tetragonal SnSrLi2Se4(100) slab [No. 121], 3.5 Å film by GGA-PBEsol => specific surface energy 0.37 J m⁻²
CaMgAuAl [C2/m], (100) surface, 10.3 Å film by HSE (remark: doubtful: it includes the strain energy of another functional's geometry) => specific surface energy 0.68 J m⁻²
monoclinic AgPtO2(001) slab [No. 10], 19.5 Å film by r²SCAN => specific surface energy 0.69 J m⁻²
tetragonal PtTa(110) slab [No. 129], 14.2 Å film by DFT-LDA (remark: doubtful: it includes the strain energy of another functional's geometry) => specific surface energy 2.55 J m⁻²
Ru3B [Cmcm], (110) surface, 10.6 Å film by GGA-PBEsol => specific surface energy 3.76 J m⁻²
trigonal PtSrTeO6(11-20) slab [No. 149], 7.9 Å film by GGA-PBEsol => specific surface energy 1.51 J m⁻²
monoclinic NbHf4C2N3(010) slab [No. 8], 4.5 Å film by r²SCAN => specific surface energy 1.79 J m⁻²
Ba2PdGe [R3m], (11-20) surface, 9.0 Å film by HISS (remark: doubtful: it includes the strain energy of another functional's geometry) => specific surface energy 0.55 J m⁻²
vacancy-ordered double perovskite HfRb2Cl6(111) slab, 11.7 Å film by TM (remark: doubtful: it includes the strain energy of another functional's geometry) => specific surface energy 0.10 J m⁻²
Si2CGe [Fmm2], (100) surface, 7.0 Å film by TM (remark: doubtful: it includes the strain energy of another functional's geometry) => specific surface energy 1.18 J m⁻²
tetragonal GaFe4Ti5(101) slab [No. 123], 5.7 Å film by DFT-LDA (remark: doubtful: it includes the strain energy of another functional's geometry) => specific surface energy 2.92 J m⁻²
monoclinic AuRuLa4(010) slab [No. 15], 12.7 Å film by r²SCAN => specific surface energy 0.62 J m⁻²